Calculated properties

HSE06 hybrid DFT predicts that AgCuI$_2$ [#122] has a computed direct band gap of 2.43 eV and a computed fundamental gap including spin–orbit effects of 2.20 eV.